First-principles data

PBE0 gives Cr2GaC [P63/mmc] a formation energy from the elements of 0.03 eV per atom.

vdW-DF2 gives ZrSiS [P4/nmm] an orientation-averaged shear modulus G of 70.3 GPa, an effective isotropic Young modulus Y of 172 GPa, an isotropic Poisson's ratio of 0.221, a second-order elastic constant C11 of 217 GPa, a second-order elastic constant C12 of 49.2 GPa and a second-order elastic constant C13 of 69.7 GPa.